Relaxed structures from a DFT study of the etch step (*CH2)SiF3 + H2O(g) → *CH3 + SiF3(OH)(g) (H2O breaking the last Si-C back bond) on α-cristobalite SiO2(101) with 4.9 single silanols per nm²

They can include metastable forms, forms that only their symmetry keeps from distorting, and reference structures, such as a clean host or a free molecule. Many lattices were held, and may come from another functional. Learned potentials proposed many of the starting structures, and made any amorphous part.

A slab (1 C, 3 F, 17 H, 63 O and 33 Si atoms), relaxed in r2SCAN+rVV10 with the first 40 atoms held:
117
Lattice="12.8567 0 0 -2.0524 12.6918 0 0 0 25" pbc="T T F"
H 7.08 2.814 6
H 3.353 5.987 6
H -0.375 9.16 6
H 8.755 12.333 6
H 1.73 0.184 6.474
H 10.859 3.357 6.474
H 7.132 6.53 6.474
H 3.405 9.703 6.474
O 5.86 1.102 7.332
O 2.133 4.275 7.332
O 11.262 7.448 7.332
O 7.535 10.621 7.332
Si 6.589 2.542 7.355
Si 2.862 5.715 7.355
Si -0.866 8.888 7.355
Si 8.264 12.061 7.355
Si 2.254 0.295 7.843
O 9.267 0.518 7.774
Si 11.383 3.467 7.843
O 5.539 3.691 7.774
Si 7.656 6.64 7.843
O 1.812 6.864 7.774
Si 3.929 9.813 7.843
O 10.941 10.037 7.774
O 0 2.816 7.898
O 9.129 5.989 7.898
O 5.402 9.162 7.898
O 1.675 12.335 7.898
Si 5.232 0.017 8.345
O 2.383 1.84 8.29
Si 1.505 3.19 8.345
O 11.512 5.013 8.29
Si 10.634 6.363 8.345
O 7.785 8.186 8.29
Si 6.907 9.536 8.345
O 4.058 11.358 8.29
O 7.806 2.577 8.414
O 4.078 5.75 8.414
O 0.351 8.923 8.414
O 9.481 12.096 8.414
Si 9.109 1.722 8.852
O 10.409 2.679 8.865
Si 5.379 4.891 8.851
O 6.68 5.849 8.865
Si 1.65 8.064 8.853
O 2.952 9.021 8.867
Si 10.778 11.238 8.851
O -0.773 12.19 8.868
O 5.228 0.633 9.84
O 1.529 3.845 9.816
O 10.669 7.02 9.816
O 6.92 10.172 9.828
O 5.198 4.297 10.343
O 10.556 10.663 10.345
O 8.941 1.159 10.357
O 1.449 7.489 10.35
O 0.117 2.148 11.229
O 9.184 5.368 11.202
Si 9.983 6.776 11.248
Si 4.587 0.429 11.306
Si 0.862 3.587 11.255
O 5.428 8.57 11.283
Si 6.253 9.965 11.28
O 1.727 11.713 11.335
O 3.594 1.657 11.642
O -0.186 4.773 11.585
O 8.968 7.985 11.577
O 5.28 11.21 11.611
Si 9.43 1.404 11.884
Si 5.682 4.544 11.87
Si 1.922 7.678 11.888
Si 11.05 10.852 11.875
O 7.151 3.93 12.135
O 3.396 7.068 12.119
O -0.343 10.2 12.069
O 10.893 0.78 12.15
O 9.556 2.974 12.239
O 5.806 6.121 12.187
O 2.028 9.241 12.293
O -1.661 12.412 12.266
O 5.765 0.445 12.414
Si 12.452 1.121 12.379
O 2.023 3.643 12.377
Si 8.694 4.334 12.357
O 11.137 6.776 12.385
Si 4.936 7.47 12.375
O 7.42 9.962 12.401
Si 1.184 10.616 12.391
Si -0.408 5.895 12.735
Si 8.734 9.084 12.746
O 8.366 0.661 12.848
Si 3.35 2.804 12.768
O 4.628 3.793 12.841
O 0.871 6.882 12.83
O 10.007 10.08 12.844
Si 5.065 12.321 12.781
O -0.151 1.81 13.835
O 8.925 5.039 13.811
O 5.118 8.062 13.875
O 1.396 11.302 13.852
O -0.769 5.171 14.149
H 0.763 1.781 14.16
O 2.966 2.157 14.205
H 9.831 4.988 14.153
H 6.026 8.14 14.199
O 8.394 8.337 14.151
H 4.389 10.501 14.2
H -0.391 4.297 14.31
H 8.704 7.429 14.259
C 4.88 11.462 14.409
H 3.623 1.607 14.65
H 1.257 10.777 14.645
H 5.884 11.214 14.777
F 5.215 0.867 15.355
Si 3.952 12.241 15.766
F 2.859 11.272 16.375
F 4.892 12.673 16.954

A slab (1 C, 3 F, 17 H, 63 O and 33 Si atoms), relaxed in r2SCAN+rVV10 with the first 40 atoms held:
117
Lattice="12.8567 0 0 -2.0524 12.6918 0 0 0 25" pbc="T T F"
H 7.08 2.814 6
H 3.353 5.987 6
H -0.375 9.16 6
H 8.755 12.333 6
H 1.73 0.184 6.474
H 10.859 3.357 6.474
H 7.132 6.53 6.474
H 3.405 9.703 6.474
O 5.86 1.102 7.332
O 2.133 4.275 7.332
O 11.262 7.448 7.332
O 7.535 10.621 7.332
Si 6.589 2.542 7.355
Si 2.862 5.715 7.355
Si -0.866 8.888 7.355
Si 8.264 12.061 7.355
Si 2.254 0.295 7.843
O 9.267 0.518 7.774
Si 11.383 3.467 7.843
O 5.539 3.691 7.774
Si 7.656 6.64 7.843
O 1.812 6.864 7.774
Si 3.929 9.813 7.843
O 10.941 10.037 7.774
O 0 2.816 7.898
O 9.129 5.989 7.898
O 5.402 9.162 7.898
O 1.675 12.335 7.898
Si 5.232 0.017 8.345
O 2.383 1.84 8.29
Si 1.505 3.19 8.345
O 11.512 5.013 8.29
Si 10.634 6.363 8.345
O 7.785 8.186 8.29
Si 6.907 9.536 8.345
O 4.058 11.358 8.29
O 7.806 2.577 8.414
O 4.078 5.75 8.414
O 0.351 8.923 8.414
O 9.481 12.096 8.414
Si 9.109 1.723 8.847
O 10.41 2.679 8.864
Si 5.378 4.89 8.853
O 6.68 5.848 8.865
Si 1.65 8.065 8.857
O 2.953 9.022 8.866
Si 10.776 11.238 8.851
O -0.771 12.187 8.868
O 5.263 0.62 9.843
O 1.537 3.833 9.822
O 10.667 7.015 9.818
O 6.901 10.174 9.828
O 8.938 1.158 10.348
O 5.187 4.294 10.343
O 10.531 10.672 10.343
O 1.456 7.509 10.364
O 0.129 2.124 11.226
O 9.171 5.36 11.195
Si 9.979 6.763 11.25
Si 4.609 0.393 11.296
Si 0.874 3.563 11.263
O 5.432 8.539 11.272
Si 6.243 9.943 11.282
O 1.75 11.676 11.306
O 3.593 1.612 11.601
O -0.172 4.747 11.597
O 8.969 7.973 11.586
O 5.259 11.172 11.647
Si 9.427 1.403 11.872
Si 5.666 4.519 11.876
Si 1.913 7.682 11.91
Si 11.029 10.844 11.872
O -0.358 10.19 12.027
O 10.887 0.774 12.133
O 7.141 3.913 12.126
O 3.388 7.083 12.149
O 9.554 2.972 12.234
O 5.777 6.091 12.214
O 2 9.24 12.349
O -1.67 12.399 12.287
O 5.749 0.408 12.444
Si 12.441 1.11 12.379
O 2.035 3.601 12.39
Si 8.682 4.325 12.35
O 11.134 6.748 12.382
Si 4.937 7.461 12.386
O 7.416 9.94 12.391
Si 1.158 10.617 12.372
Si 3.356 2.736 12.746
Si -0.41 5.872 12.741
O 8.355 0.661 12.821
O 4.622 3.737 12.837
O 0.862 6.868 12.835
Si 8.726 9.071 12.756
O 10.005 10.061 12.848
Si 5.068 12.299 12.806
O -0.178 1.818 13.83
O 8.903 5.037 13.802
O 1.291 11.371 13.82
O 5.158 8.072 13.874
H 0.733 1.795 14.159
O 3.011 1.997 14.159
H 9.799 4.969 14.165
O -0.764 5.147 14.156
H 6.072 8.103 14.193
O 8.379 8.313 14.154
H 3.36 1.104 14.269
H -0.434 4.249 14.288
H 8.688 7.403 14.253
H 4.811 10.457 14.394
C 4.966 11.539 14.488
H 1.023 10.873 14.598
F 7.786 11.478 14.871
H 4.085 11.937 15.006
Si 6.414 11.849 15.557
F 8.547 0.674 15.984
F 6.337 11.006 16.89

A slab (1 C, 3 F, 17 H, 63 O and 33 Si atoms), relaxed in r2SCAN+rVV10 with the first 40 atoms held:
117
Lattice="12.8567 0 0 -2.0524 12.6918 0 0 0 25" pbc="T T F"
H 7.08 2.814 6
H 3.353 5.987 6
H -0.375 9.16 6
H 8.755 12.333 6
H 1.73 0.184 6.474
H 10.859 3.357 6.474
H 7.132 6.53 6.474
H 3.405 9.703 6.474
O 5.86 1.102 7.332
O 2.133 4.275 7.332
O 11.262 7.448 7.332
O 7.535 10.621 7.332
Si 6.589 2.542 7.355
Si 2.862 5.715 7.355
Si -0.866 8.888 7.355
Si 8.264 12.061 7.355
Si 2.254 0.295 7.843
O 9.267 0.518 7.774
Si 11.383 3.467 7.843
O 5.539 3.691 7.774
Si 7.656 6.64 7.843
O 1.812 6.864 7.774
Si 3.929 9.813 7.843
O 10.941 10.037 7.774
O 0 2.816 7.898
O 9.129 5.989 7.898
O 5.402 9.162 7.898
O 1.675 12.335 7.898
Si 5.232 0.017 8.345
O 2.383 1.84 8.29
Si 1.505 3.19 8.345
O 11.512 5.013 8.29
Si 10.634 6.363 8.345
O 7.785 8.186 8.29
Si 6.907 9.536 8.345
O 4.058 11.358 8.29
O 7.806 2.577 8.414
O 4.078 5.75 8.414
O 0.351 8.923 8.414
O 9.481 12.096 8.414
Si 9.109 1.723 8.848
Si 10.778 11.239 8.849
O 10.41 2.678 8.864
Si 5.378 4.892 8.856
O 6.681 5.848 8.865
Si 1.646 8.064 8.852
O 2.952 9.017 8.868
O -0.771 12.189 8.867
O 5.258 0.619 9.843
O 1.543 3.836 9.821
O 10.684 7.015 9.814
O 6.911 10.141 9.849
O 8.937 1.157 10.349
O 1.404 7.491 10.342
O 10.545 10.671 10.34
O 5.193 4.318 10.356
O 0.152 2.11 11.217
O 9.191 5.348 11.18
Si 9.995 6.754 11.241
Si 4.623 0.376 11.304
Si 0.886 3.553 11.261
O 5.446 8.509 11.304
Si 6.275 9.901 11.315
O 1.78 11.652 11.317
O 3.599 1.583 11.63
O -0.173 4.722 11.604
O 8.983 7.962 11.567
O 5.305 11.139 11.694
Si 9.444 1.398 11.868
Si 5.678 4.522 11.891
Si 1.904 7.639 11.874
Si 11.057 10.84 11.864
O 3.375 7.003 12.022
O -0.334 10.177 12.014
O 10.906 0.763 12.108
O 7.157 3.917 12.121
O 9.571 2.967 12.234
Si 8.701 4.322 12.341
O 5.777 6.085 12.286
O 2.023 9.192 12.319
O -1.641 12.394 12.283
O 5.783 0.399 12.429
Si 12.458 1.097 12.367
O 2.05 3.595 12.384
O 11.145 6.734 12.378
Si 4.887 7.432 12.387
O 7.429 9.866 12.45
Si 1.189 10.574 12.366
Si -0.407 5.852 12.743
O 8.379 0.664 12.83
Si 3.365 2.729 12.753
O 4.643 3.715 12.84
O 0.872 6.838 12.833
Si 8.784 9.032 12.772
O 10.024 10.07 12.833
Si 5.1 12.299 12.816
O -0.18 1.809 13.819
O 8.922 5.04 13.79
O 1.346 11.283 13.832
O 4.888 8.06 13.878
H 9.825 4.995 14.143
H 0.722 1.767 14.17
O 3.004 2.026 14.181
O -0.774 5.133 14.157
H 8.702 7.3 14.183
O 8.606 8.261 14.182
H -0.437 4.239 14.299
H 3.416 1.173 14.359
H 5.711 8.223 14.354
H 4.26 10.73 14.462
C 4.919 11.606 14.516
H 1.148 10.741 14.6
F 7.781 11.575 14.855
H 4.388 12.364 15.107
Si 6.401 11.142 15.482
F 6.461 9.574 15.694
F 6.349 11.785 16.922

A slab (1 C, 3 F, 17 H, 63 O and 33 Si atoms), relaxed in r2SCAN+rVV10 with the first 40 atoms held:
117
Lattice="12.8567 0 0 -2.0524 12.6918 0 0 0 27.5" pbc="T T F"
H 7.08 2.814 6
H 3.353 5.987 6
H -0.375 9.16 6
H 8.755 12.333 6
H 1.73 0.184 6.474
H 10.859 3.357 6.474
H 7.132 6.53 6.474
H 3.405 9.703 6.474
O 5.86 1.102 7.332
O 2.133 4.275 7.332
O 11.262 7.448 7.332
O 7.535 10.621 7.332
Si 6.589 2.542 7.355
Si 2.862 5.715 7.355
Si -0.866 8.888 7.355
Si 8.264 12.061 7.355
Si 2.254 0.295 7.843
O 9.267 0.518 7.773
Si 11.383 3.467 7.843
O 5.539 3.691 7.773
Si 7.656 6.64 7.843
O 1.812 6.864 7.773
Si 3.929 9.813 7.843
O 10.941 10.037 7.773
O 0 2.816 7.898
O 9.129 5.989 7.898
O 5.402 9.162 7.898
O 1.675 12.335 7.898
Si 5.232 0.017 8.345
O 2.383 1.84 8.29
Si 1.505 3.19 8.345
O 11.512 5.013 8.29
Si 10.634 6.363 8.345
O 7.785 8.186 8.29
Si 6.907 9.536 8.345
O 4.058 11.358 8.29
O 7.806 2.577 8.414
O 4.078 5.75 8.414
O 0.351 8.923 8.414
O 9.481 12.096 8.414
Si 9.108 1.721 8.852
O 10.409 2.678 8.864
Si 5.379 4.892 8.851
O 6.679 5.85 8.865
Si 1.65 8.065 8.852
O 2.953 9.021 8.867
Si 10.778 11.237 8.851
O -0.773 12.19 8.868
O 5.231 0.633 9.84
O 1.53 3.843 9.817
O 10.67 7.02 9.816
O 6.92 10.17 9.829
O 5.196 4.298 10.343
O 1.447 7.488 10.349
O 10.556 10.659 10.344
O 8.941 1.156 10.357
O 0.118 2.147 11.232
O 9.186 5.366 11.203
Si 9.985 6.774 11.249
Si 4.592 0.426 11.307
Si 0.865 3.584 11.257
O 5.434 8.565 11.285
Si 6.257 9.96 11.282
O 1.732 11.711 11.331
O 3.597 1.653 11.643
O -0.18 4.772 11.587
O 8.97 7.983 11.58
O 5.283 11.203 11.616
Si 9.432 1.4 11.883
Si 5.683 4.541 11.87
Si 1.924 7.677 11.885
Si 11.053 10.849 11.873
O 10.895 0.774 12.147
O 7.152 3.926 12.13
O 3.398 7.064 12.11
O -0.339 10.196 12.065
O 9.558 2.97 12.238
O 5.807 6.117 12.193
O 2.033 9.24 12.289
O -1.657 12.41 12.259
O 5.77 0.439 12.415
Si 12.453 1.116 12.379
O 2.026 3.639 12.379
Si 8.695 4.329 12.355
O 11.139 6.774 12.384
Si 4.937 7.465 12.375
O 7.425 9.96 12.403
Si 1.188 10.614 12.387
Si -0.405 5.895 12.736
Si 8.739 9.082 12.749
O 8.37 0.656 12.848
Si 3.353 2.799 12.769
O 4.631 3.789 12.841
O 0.873 6.884 12.83
O 10.011 10.079 12.845
Si 5.069 12.315 12.786
O -0.151 1.799 13.837
O 8.923 5.032 13.81
O 1.4 11.301 13.848
O 5.11 8.06 13.875
H 0.761 1.768 14.163
O 2.972 2.153 14.208
H 9.828 4.98 14.155
O -0.768 5.175 14.152
H 6.016 8.137 14.205
O 8.4 8.339 14.157
H 4.4 10.498 14.211
H -0.378 4.31 14.325
H 8.711 7.431 14.266
C 4.888 11.462 14.417
H 1.252 10.778 14.641
H 3.635 1.61 14.653
H 5.893 11.219 14.785
F 5.225 0.87 15.356
Si 3.956 12.241 15.769
F 2.857 11.274 16.372
F 4.891 12.672 16.961

A slab (1 C, 3 F, 19 H, 64 O and 33 Si atoms), relaxed in r2SCAN+rVV10 with the first 40 atoms held:
120
Lattice="12.8567 0 0 -2.0524 12.6918 0 0 0 27.5" pbc="T T F"
H 7.08 2.814 6
H 3.353 5.987 6
H -0.375 9.16 6
H 8.755 12.333 6
H 1.73 0.184 6.474
H 10.859 3.357 6.474
H 7.132 6.53 6.474
H 3.405 9.703 6.474
O 5.86 1.102 7.332
O 2.133 4.275 7.332
O 11.262 7.448 7.332
O 7.535 10.621 7.332
Si 6.589 2.542 7.355
Si 2.862 5.715 7.355
Si -0.866 8.888 7.355
Si 8.264 12.061 7.355
Si 2.254 0.295 7.843
O 9.267 0.518 7.773
Si 11.383 3.467 7.843
O 5.539 3.691 7.773
Si 7.656 6.64 7.843
O 1.812 6.864 7.773
Si 3.929 9.813 7.843
O 10.941 10.037 7.773
O 0 2.816 7.898
O 9.129 5.989 7.898
O 5.402 9.162 7.898
O 1.675 12.335 7.898
Si 5.232 0.017 8.345
O 2.383 1.84 8.29
Si 1.505 3.19 8.345
O 11.512 5.013 8.29
Si 10.634 6.363 8.345
O 7.785 8.186 8.29
Si 6.907 9.536 8.345
O 4.058 11.358 8.29
O 7.806 2.577 8.414
O 4.078 5.75 8.414
O 0.351 8.923 8.414
O 9.481 12.096 8.414
Si 9.109 1.722 8.847
Si 10.774 11.238 8.849
O 10.41 2.678 8.864
Si 5.378 4.891 8.853
O 6.68 5.848 8.865
Si 1.649 8.065 8.856
O 2.953 9.021 8.867
O -0.771 12.185 8.869
O 5.26 0.617 9.846
O 1.542 3.825 9.827
O 10.677 7.015 9.817
O 6.909 10.169 9.832
O 8.942 1.147 10.344
O 5.192 4.296 10.344
O 10.508 10.673 10.337
O 1.45 7.497 10.356
O 0.17 2.087 11.231
O 9.232 5.318 11.188
Si 4.631 0.377 11.309
Si 0.9 3.533 11.274
Si 10.013 6.735 11.254
O 5.494 8.509 11.292
Si 6.28 9.925 11.297
O 1.771 11.661 11.322
O 3.615 1.589 11.645
O -0.151 4.705 11.631
O 8.984 7.926 11.606
O 5.279 11.132 11.679
Si 11.059 10.809 11.85
Si 9.459 1.365 11.864
Si 5.709 4.505 11.867
Si 1.942 7.653 11.893
O -0.329 10.146 11.922
O 10.923 0.724 12.09
O 7.183 3.887 12.08
O 3.421 7.044 12.083
O 9.593 2.93 12.24
O 5.82 6.071 12.233
Si 8.723 4.287 12.338
O 2.037 9.209 12.339
O -1.622 12.358 12.294
O 5.787 0.392 12.441
Si 12.472 1.064 12.368
O 2.063 3.564 12.399
O 11.177 6.734 12.377
Si 4.958 7.43 12.384
O 7.47 9.938 12.395
Si 1.168 10.565 12.352
O 8.406 0.615 12.821
Si 3.4 2.736 12.773
O 4.679 3.721 12.842
Si -0.377 5.854 12.755
O 0.91 6.833 12.833
Si 8.765 9.043 12.76
O 10.054 10.023 12.842
Si 5.102 12.279 12.823
O -0.186 1.757 13.831
O 8.919 5.004 13.79
O 5.095 8.032 13.884
O 1.235 11.134 13.879
H 0.983 12.048 14.052
H 0.703 1.716 14.209
O 3.061 2.048 14.209
H 9.799 4.921 14.183
O -0.745 5.165 14.183
H 5.992 8.128 14.231
O 8.416 8.324 14.175
H 8.721 7.417 14.3
H -0.37 4.297 14.37
H 4.336 10.668 14.5
C 4.964 11.563 14.513
H 3.778 1.712 14.763
H 5.971 11.246 14.814
H 2.02 10.411 15.471
F 4.847 0.394 15.584
F 7.118 1.41 15.647
Si 6.385 0.011 15.787
O 2.602 10.376 16.246
H 2.798 9.444 16.382
F 4.555 12.261 17.277

A slab (1 C, 3 F, 19 H, 64 O and 33 Si atoms), relaxed in r2SCAN+rVV10 with the first 40 atoms held:
120
Lattice="12.8567 0 0 -2.0524 12.6918 0 0 0 27.5" pbc="T T F"
H 7.08 2.814 6
H 3.353 5.987 6
H -0.375 9.16 6
H 8.755 12.333 6
H 1.73 0.184 6.474
H 10.859 3.357 6.474
H 7.132 6.53 6.474
H 3.405 9.703 6.474
O 5.86 1.102 7.332
O 2.133 4.275 7.332
O 11.262 7.448 7.332
O 7.535 10.621 7.332
Si 6.589 2.542 7.355
Si 2.862 5.715 7.355
Si -0.866 8.888 7.355
Si 8.264 12.061 7.355
Si 2.254 0.295 7.843
O 9.267 0.518 7.773
Si 11.383 3.467 7.843
O 5.539 3.691 7.773
Si 7.656 6.64 7.843
O 1.812 6.864 7.773
Si 3.929 9.813 7.843
O 10.941 10.037 7.773
O 0 2.816 7.898
O 9.129 5.989 7.898
O 5.402 9.162 7.898
O 1.675 12.335 7.898
Si 5.232 0.017 8.345
O 2.383 1.84 8.29
Si 1.505 3.19 8.345
O 11.512 5.013 8.29
Si 10.634 6.363 8.345
O 7.785 8.186 8.29
Si 6.907 9.536 8.345
O 4.058 11.358 8.29
O 7.806 2.577 8.414
O 4.078 5.75 8.414
O 0.351 8.923 8.414
O 9.481 12.096 8.414
Si 9.102 1.721 8.844
O 10.411 2.67 8.866
Si 5.38 4.891 8.852
O 6.68 5.849 8.865
Si 1.65 8.067 8.861
O 2.954 9.02 8.866
Si 10.775 11.239 8.853
O -0.771 12.187 8.869
O 5.299 0.628 9.832
O 1.551 3.798 9.841
O 10.675 7.01 9.821
O 6.91 10.17 9.83
O 8.868 1.145 10.329
O 5.201 4.293 10.343
O 1.453 7.532 10.376
O 10.527 10.697 10.355
O 9.234 5.31 11.199
Si 4.643 0.388 11.276
O 0.125 2.119 11.276
Si 0.909 3.537 11.294
Si 10.008 6.731 11.258
O 5.476 8.517 11.277
Si 6.263 9.933 11.29
O 1.769 11.677 11.272
O 3.625 1.61 11.558
O -0.114 4.741 11.623
O 8.978 7.922 11.607
O 5.267 11.143 11.664
Si 9.396 1.342 11.842
Si 5.695 4.513 11.871
Si 1.925 7.705 11.921
Si 11.03 10.844 11.886
O 10.857 0.667 11.987
O -0.347 10.214 12.007
O 7.173 3.907 12.112
O 3.401 7.098 12.13
O 9.571 2.905 12.225
O 5.788 6.08 12.225
Si 8.723 4.275 12.345
O 5.759 0.385 12.44
Si 12.369 1.085 12.358
O 2.062 3.533 12.436
O 11.167 6.731 12.386
Si 4.953 7.454 12.392
O 2.001 9.261 12.375
O 7.449 9.93 12.392
Si 1.167 10.639 12.356
O -1.701 12.391 12.363
Si 3.414 2.692 12.739
O 8.364 0.615 12.837
O 4.655 3.724 12.831
Si -0.37 5.87 12.757
Si 8.745 9.04 12.757
Si 5.064 12.259 12.841
O 0.889 6.878 12.854
O 10.026 10.026 12.851
O 12.482 1.862 13.791
O 8.954 4.967 13.805
O 1.238 11.344 13.841
O 5.139 8.057 13.883
H 1.374 12.305 13.889
O 3.273 1.783 14.085
H 9.864 4.942 14.137
O -0.722 5.13 14.168
H 6.043 8.155 14.21
O 8.393 8.317 14.172
H -0.412 4.22 14.259
H 8.713 7.417 14.304
H 4.097 10.763 14.516
C 4.897 11.508 14.501
H 12.232 1.344 14.567
H 5.826 11.007 14.787
H 2.775 2.08 14.851
H 0.122 11.031 15.068
H 4.675 12.273 15.251
O -0.545 10.944 15.789
F 10.212 12.556 15.762
F 1.645 0.839 16.325
Si -1.253 12.196 16.439
F -1.565 11.946 17.952

A slab (1 C, 3 F, 19 H, 64 O and 33 Si atoms), relaxed in r2SCAN+rVV10 with the first 40 atoms held:
120
Lattice="12.8567 0 0 -2.0524 12.6918 0 0 0 27.5" pbc="T T F"
H 7.08 2.814 6
H 3.353 5.987 6
H -0.375 9.16 6
H 8.755 12.333 6
H 1.73 0.184 6.474
H 10.859 3.357 6.474
H 7.132 6.53 6.474
H 3.405 9.703 6.474
O 5.86 1.102 7.332
O 2.133 4.275 7.332
O 11.262 7.448 7.332
O 7.535 10.621 7.332
Si 6.589 2.542 7.355
Si 2.862 5.715 7.355
Si -0.866 8.888 7.355
Si 8.264 12.061 7.355
Si 2.254 0.295 7.843
O 9.267 0.518 7.773
Si 11.383 3.467 7.843
O 5.539 3.691 7.773
Si 7.656 6.64 7.843
O 1.812 6.864 7.773
Si 3.929 9.813 7.843
O 10.941 10.037 7.773
O 0 2.816 7.898
O 9.129 5.989 7.898
O 5.402 9.162 7.898
O 1.675 12.335 7.898
Si 5.232 0.017 8.345
O 2.383 1.84 8.29
Si 1.505 3.19 8.345
O 11.512 5.013 8.29
Si 10.634 6.363 8.345
O 7.785 8.186 8.29
Si 6.907 9.536 8.345
O 4.058 11.358 8.29
O 7.806 2.577 8.414
O 4.078 5.75 8.414
O 0.351 8.923 8.414
O 9.481 12.096 8.414
Si 9.11 1.722 8.85
Si 1.648 8.063 8.848
O 10.409 2.679 8.864
Si 5.379 4.892 8.852
O 6.679 5.852 8.864
O 2.953 9.018 8.868
Si 10.779 11.237 8.854
O -0.773 12.191 8.866
O 5.229 0.625 9.843
O 1.534 3.848 9.815
O 10.668 7.028 9.812
O 6.908 10.165 9.833
O 1.437 7.447 10.326
O 8.947 1.155 10.353
O 5.205 4.313 10.352
O 10.566 10.665 10.35
O 0.131 2.156 11.234
O 9.166 5.395 11.197
Si 9.979 6.794 11.244
Si 4.59 0.443 11.315
Si 0.87 3.597 11.257
O 5.425 8.594 11.333
Si 6.257 9.986 11.295
O 1.715 11.744 11.378
O 3.608 1.688 11.629
O -0.181 4.781 11.583
O 8.973 8.011 11.575
O 5.292 11.235 11.628
Si 9.449 1.424 11.871
Si 5.688 4.555 11.88
Si 1.914 7.664 11.855
Si 11.075 10.857 11.879
O 10.906 0.791 12.142
O 7.157 3.942 12.147
O 3.386 7.036 12.089
O -0.32 10.209 12.069
O 9.575 2.998 12.202
O 5.812 6.135 12.209
O 2.063 9.233 12.192
O -1.645 12.421 12.261
O 5.778 0.481 12.416
Si 12.465 1.126 12.38
O 2.031 3.661 12.381
Si 8.703 4.348 12.35
O 11.131 6.782 12.38
Si 4.911 7.461 12.372
O 7.432 9.987 12.408
Si 1.215 10.596 12.411
Si -0.41 5.905 12.73
Si 8.747 9.107 12.749
O 8.382 0.703 12.846
Si 3.356 2.817 12.767
O 0.867 6.895 12.82
O 10.023 10.094 12.849
Si 5.081 12.365 12.783
O 4.632 3.811 12.853
O -0.146 1.813 13.838
O 8.951 5.039 13.807
O 5.017 8.034 13.904
O 1.464 11.112 13.922
H 9.865 5.005 14.129
O -0.776 5.181 14.144
H 0.762 1.77 14.174
O 2.974 2.153 14.197
H 5.916 8.147 14.245
O 8.39 8.359 14.151
H -0.39 4.314 14.314
H 8.737 7.468 14.281
H 4.24 10.687 14.277
C 4.91 11.544 14.426
H 1.813 10.409 14.515
H 3.616 1.578 14.634
H 5.892 11.14 14.707
H 3.44 8.651 14.921
O 2.675 9.092 15.328
F 5.159 0.805 15.473
Si 4.256 12.467 15.844
H 2.949 9.313 16.225
F 7.417 0.608 16.588
F 3.62 11.491 16.918

A slab (1 C, 3 F, 19 H, 64 O and 33 Si atoms), relaxed in r2SCAN+rVV10 with the first 40 atoms held:
120
Lattice="12.8567 0 0 -2.0524 12.6918 0 0 0 27.5" pbc="T T F"
H 7.08 2.814 6
H 3.353 5.987 6
H -0.375 9.16 6
H 8.755 12.333 6
H 1.73 0.184 6.474
H 10.859 3.357 6.474
H 7.132 6.53 6.474
H 3.405 9.703 6.474
O 5.86 1.102 7.332
O 2.133 4.275 7.332
O 11.262 7.448 7.332
O 7.535 10.621 7.332
Si 6.589 2.542 7.355
Si 2.862 5.715 7.355
Si -0.866 8.888 7.355
Si 8.264 12.061 7.355
Si 2.254 0.295 7.843
O 9.267 0.518 7.773
Si 11.383 3.467 7.843
O 5.539 3.691 7.773
Si 7.656 6.64 7.843
O 1.812 6.864 7.773
Si 3.929 9.813 7.843
O 10.941 10.037 7.773
O 0 2.816 7.898
O 9.129 5.989 7.898
O 5.402 9.162 7.898
O 1.675 12.335 7.898
Si 5.232 0.017 8.345
O 2.383 1.84 8.29
Si 1.505 3.19 8.345
O 11.512 5.013 8.29
Si 10.634 6.363 8.345
O 7.785 8.186 8.29
Si 6.907 9.536 8.345
O 4.058 11.358 8.29
O 7.806 2.577 8.414
O 4.078 5.75 8.414
O 0.351 8.923 8.414
O 9.481 12.096 8.414
Si 9.109 1.721 8.847
Si 1.646 8.061 8.844
Si 10.779 11.24 8.848
O 10.409 2.679 8.864
Si 5.377 4.892 8.855
O 6.681 5.847 8.864
O 2.949 9.019 8.87
O -0.77 12.19 8.867
O 5.257 0.62 9.846
O 1.557 3.847 9.815
O 10.655 7.009 9.825
O 6.913 10.167 9.834
O 8.949 1.134 10.341
O 1.41 7.433 10.313
O 10.568 10.676 10.345
O 5.187 4.315 10.352
O 0.174 2.131 11.213
Si 4.651 0.412 11.323
Si 0.913 3.57 11.261
O 9.248 5.356 11.282
Si 10.029 6.771 11.293
O 5.522 8.496 11.294
Si 6.304 9.911 11.308
O 1.783 11.706 11.379
O -0.129 4.748 11.618
O 3.647 1.629 11.663
O 9.028 7.979 11.661
O 5.289 11.115 11.691
Si 1.972 7.613 11.815
Si 9.484 1.367 11.852
Si 5.725 4.523 11.87
Si -1.743 10.855 11.856
O 7.187 3.867 12.048
O 3.438 6.968 11.96
O -0.281 10.181 11.996
O 10.954 0.734 12.073
O 9.605 2.932 12.215
O 2.115 9.186 12.162
Si 12.497 1.098 12.349
O 5.853 6.083 12.254
Si 1.251 10.53 12.347
O -1.564 12.414 12.261
O 5.83 0.421 12.433
O 2.076 3.605 12.384
Si 8.715 4.275 12.372
O 11.227 6.775 12.383
Si 4.945 7.419 12.366
O 7.49 9.942 12.403
O 8.45 0.599 12.821
Si 3.409 2.783 12.778
Si -0.338 5.884 12.756
O 0.956 6.867 12.839
Si 8.822 9.113 12.808
Si 5.132 12.284 12.806
O 4.689 3.76 12.859
O 10.092 10.114 12.854
O -0.166 1.797 13.811
O 5.042 8.046 13.847
O 8.806 4.882 13.869
O 1.486 10.889 13.925
H 0.728 1.772 14.181
O 3.039 2.124 14.221
H 9.675 5.103 14.224
O -0.64 5.191 14.194
H -0.412 4.258 14.291
O 8.687 8.49 14.291
H 1.209 11.734 14.292
H 4.21 8.169 14.36
H 7.898 7.975 14.488
H 4.312 10.732 14.513
C 4.967 11.611 14.52
H 3.742 1.749 14.763
H 2.224 9.28 14.823
H 5.957 11.268 14.844
H 2.042 7.771 15.041
O 2.688 8.483 15.127
F 4.804 0.338 15.538
F 7.008 1.551 15.563
Si 6.379 0.117 15.724
F 4.514 12.368 17.222
